Simulation summary

Q: What does RPBE give for substitutional S on the Co sublattice at the Σ5 (310)[001] symmetric tilt boundary in fluorite CoSi2 (1.12 solutes per nm² of boundary) (remark: not checked against measurements; a lower structure may exist; a lower, rearranged form isn't counted)?
A: The E_seg (best site, relative to the matching site in bulk CoSi2, negative if bound) is -0.33 eV.